Simulation summary

With HSE12, we obtain for HP3-silicon(IV) sulfide (+1.12% shear strain between [110] and [001]) a calculated bandgap of 4.54 eV.

With r2SCAN, we obtain for CuS<sub>2</sub>Y (P2/m) a conduction-band effective mass of 0.46 m_0.

With r²SCAN+D3(BJ)-ATM+SOC, we obtain for Cs<sub>2</sub>MgS<sub>4</sub>Si (I-42m) a conduction-band effective mass of 0.35 m_0.

Calculations on InZn<sub>2</sub> (Cmcm) with r2SCAN yield a lowest zone-centre optic mode frequency (negative when imaginary) of 25.67 cm^-1.